First-principles data

optB88-vdW//r2SCAN+rVV10 gives the reaction Ru(chd)(CO)3 → Ru(chd)(CO)2* + CO* (Ru(chd)(CO)3 = tricarbonyl(1,3-cyclohexadiene)ruthenium) at a full inhibitor layer of 3-hexyne (bound by hexyne → C6H9* + ½ H2; 2.7 per nm²) on clean Cu(111) surface (1.48 nm² supercell) (remark: not checked against measurements) a ΔETS (vs. separated reactants) of 0.84 eV, an activation barrier from the adsorbed state of 1.50 eV, a TS energy on the inhibited surface relative to that on the uninhibited surface, each at its best site of 1.33 eV and a ΔE, separated reactants → adsorbed products of 0.09 eV.